First-principles data

| Compound | Space group | System | Method | Lowest of the three local vibrational mode energies of C (host atoms fixed) [meV] | Second-lowest of the three local vibrational mode energies of C (host atoms fixed) [meV] | Vibrational quantum hν of C in a rigid host (stiffest of three modes) [meV] |
|---|---|---|---|---|---|---|
| TiRu | Pm-3m | C interstitial, most stable position, C coordination: 2 Ru + 4 Ti | r2SCAN | 59 | 59 | 116 |